Calculated properties

r2SCAN run on weberite-type La3NbO7 (space group Pnma, no. 62), Sr replacing La (6-fold site), substituted fraction x = 1/12 (remark: doubtful) finished: net spin magnetization integrated over the cell = 1 μB